First-principles data

We ran r2SCAN on HSE06 geometries on interstitial Ru in monoclinic HfO2 (space group P21/c) (charge +2, spin 1, about Ci symmetry, nucleus: Hf with 7 O at 2.04 to 2.21 Å, 2.97 Å from the atom with the most spin, mean of 2 alike) (remark: hardly checked against measurements for such a metal; the ground state is unsure; the isotropic part lacks core polarization) and found that its isotropic hyperfine coupling constant of ¹⁷⁷Hf is 3.83 MHz and its b(¹⁷⁷Hf) in A∥ = a + 2b is -0.18 MHz.